## Ga vacancy containing extra H near the interface of amorphous HfO2 on amorphous InGa3Zn2O8, distance from interface 1 into the amorphous InGa3Zn2O8: 3.0 Å
DFT-HSE06 results
remark: one site in one model; the defect moves or rebonds away from this site; includes a wider rearrangement of the stack; the passivant doesn't stay bonded at the defect; an unsure charge correction; not checked against measurements
EB, positive when bound, relative to interstitial H 4.9 Å deep in amorphous InGa3Zn2O8, EF = E_VBM of amorphous InGa3Zn2O8: 0.07 eV